Computed values

clean Mo(110), H2 adsorbed on a full inhibitor layer of chlorotrimethylsilane (bound by SiMe3Cl → SiC3H9* + Cl*; 2.0 per nm²), 10 Pa gas pressure, 1.54 nm² cell
functional: transition-state theory on rev-vdW-DF2//r2SCAN+rVV10
remark: r2SCAN+rVV10 missed its lab check on layers' densities and losses
log10 θ_mol,eq (fractional, non-reactive) at 250 °C: -8.1

amorphous Si3N4 with 4.3×10¹⁴ cm⁻² NH2 and 4.3×10¹⁴ cm⁻² NH, Mo(CO)6 adsorbed on a full inhibitor layer of benzotriazole (bound by benzotriazole + NH2* → C6H4N3* + NH3; 3.4 per nm²), less one molecule per cell,, 10 Pa gas pressure, 1.16 nm² cell
functional: transition-state theory on optB88-vdW//r2SCAN+rVV10
remark: not checked against measurements; one patch of a glass that a learned potential made; the slab has a lower form; with estimated vibrations
log10 θ_mol,eq (fractional, non-reactive) at 250 °C: -4.8